First-principles data

* bilayer heterojunction with a WS2 top layer and a polar CuGaP2Se6 bottom layer, 2x2 on 1x1, misfit strain in the polar layer, its P away from WS2, Cu-free side at the interface: HSE06-D3(BJ) on r2SCAN+rVV10 geometries (remark: not checked against measurements) electrostatic potential step (vacuum above minus below) -0.353 V